Simulation summary

cubic C (space group Fd$\bar{3}$m) | HSE06 | formation enthalpy 0.1 eV atom⁻¹ [experimental value: formation enthalpy 1.9 kJ/mol (diamond, from graphite)]
five-layer Aurivillius Ti$_{5}$Bi$_{4}$Sr$_{2}$O$_{18}$ (space group Aea2) | r2SCAN+rVV10 | formation enthalpy -2.8 eV atom⁻¹
monoclinic Nb$_{2}$Mg$_{3}$O$_{8}$ (space group C2/m) | r2SCAN+rVV10 | formation enthalpy -2.8 eV atom⁻¹
hexagonal Ga$_{2}$CuAgO$_{4}$ (space group P$\bar{6}$m2) | r2SCAN | formation enthalpy -1.5 eV atom⁻¹
cubic Ca$_{5}$B$_{3}$N$_{6}$ (space group Im$\bar{3}$m) | r2SCAN | formation enthalpy -1.3 eV atom⁻¹
Gd2ZrO5 (space group Pnma) | r2SCAN | formation enthalpy -3.7 eV atom⁻¹
rhombohedral Mo$_{6}$NdTe$_{4}$Se$_{4}$ (space group R3), ISPIN = 1 | r2SCAN+rVV10 | formation enthalpy -0.6 eV atom⁻¹
Cd(OH)Cl (space group P63mc) | r2SCAN+D4 | formation enthalpy -1.3 eV atom⁻¹ [experimental value: formation enthalpy -119 kcal/mol (298 K)]
rhombohedral Zr$_{3}$C$_{2}$ (space group R$\bar{3}$m) | r2SCAN+rVV10 | formation enthalpy -0.9 eV atom⁻¹
rhombohedral Re$_{4}$As$_{6}$Se$_{3}$ (space group R3m) | r2SCAN | formation enthalpy -0.2 eV atom⁻¹
orthorhombic Ga$_{2}$Na$_{2}$Ge (space group Cmcm) | r2SCAN | formation enthalpy -0.1 eV atom⁻¹
Mg2VO3 (space group P-3m1) | r2SCAN | formation enthalpy -2.8 eV atom⁻¹